First-principles data

[LAK] WRe3 (P4/mmm) (remark: doubtful): mean Fermi speed = 7.343 10⁵ m/s
[r2SCAN+SOC] cubic ReO3: mean Fermi speed = 8.675 10⁵ m/s, polycrystalline shear modulus in the Voigt-Reuss-Hill approximation = 137.6 GPa, Young's modulus (Voigt–Reuss–Hill average) = 351.9 GPa, C11 = 674.9 GPa, C12 = 60.11 GPa, C44 = 74.86 GPa; vs experiment: shear modulus = 110.4 GPa (cubic, 300 K, Hill average from single-crystal elastic constants, ultrasonic pulse), C11 = 570 GPa (ReO3 type, single crystal, 303 K, free vibration resonance), C12 = 7 GPa (ReO3 type, single crystal, 303 K, free vibration resonance), C44 = 68 GPa (ReO3 type, single crystal, 303 K, free vibration resonance)
[DFT (PBE)] B2 CdAu (remark: doubtful): mean Fermi speed = 15.14 10⁵ m/s
[DFT (LDA)] AgCuAuSn (F-43m): mean Fermi speed = 11.20 10⁵ m/s
[DFT (PBEsol)] hcp Ir, +1.5% (11-20) biaxial strain (remark: doubtful): mean Fermi speed = 5.096 10⁵ m/s
[SCAN] ZnIn (C2/m) (remark: doubtful): mean Fermi speed = 14.69 10⁵ m/s
[DFT (PBEsol)] Cr3Si (Fm-3m): mean Fermi speed = 2.937 10⁵ m/s, polycrystalline shear modulus in the Voigt-Reuss-Hill approximation = 93.31 GPa, Young's modulus (Voigt–Reuss–Hill average) = 246.7 GPa, C11 = 300.3 GPa, C12 = 196.1 GPa, C44 = 137.7 GPa; vs experiment: Cr3Si (Pm-3n): shear modulus = 137 GPa, Young's modulus = 351 GPa
[DFT (r2SCAN)] AuInS2 (P3m1) (remark: doubtful): mean Fermi speed = 3.948 10⁵ m/s
[DFT (r2SCAN)] In3Ga (Cmmm), -4.5% biaxial strain in the (100) plane, other dimensions held (remark: doubtful): mean Fermi speed = 11.99 10⁵ m/s, strain energy = 38.33 meV atom⁻¹
[DFT (LDA)] AlMo (Cmmm) (remark: doubtful): mean Fermi speed = 6.539 10⁵ m/s
[WC] HfZrCSe (R3m), under biaxial strain of +2.4% in the (0001) plane, other dimensions fixed (remark: doubtful): mean Fermi speed = 5.083 10⁵ m/s
[DFT (PBEsol)] fcc Ag: mean Fermi speed = 14.16 10⁵ m/s, polycrystalline shear modulus in the Voigt-Reuss-Hill approximation = 34.61 GPa, Young's modulus (Voigt–Reuss–Hill average) = 94.73 GPa, C11 = 144.6 GPa, C12 = 108.0 GPa, C44 = 52.88 GPa; vs experiment: shear modulus = 27 GPa (approximate), Young's modulus = 81 GPa, C11 = 120 GPa (fcc, single crystal, 298 K), C12 = 92 GPa (cubic, single crystal, 298 K, adiabatic), C44 = 45.5 GPa (cubic, single crystal, 298 K, adiabatic)
[DFT (LDA)] ZnGeN2 (P-6m2): mean Fermi speed = 3.781 10⁵ m/s
[DFT (PBEsol)] NiAs-type CrSb, nonmagnetic calculation (remark: doubtful): mean Fermi speed = 1.923 10⁵ m/s
[PW91] Ag2Hg (P6/mmm) (remark: doubtful): mean Fermi speed = 10.96 10⁵ m/s
[DFT (PBE)] L12 Pd3Fe (Pm-3m) (remark: doubtful): mean Fermi speed = 2.875 10⁵ m/s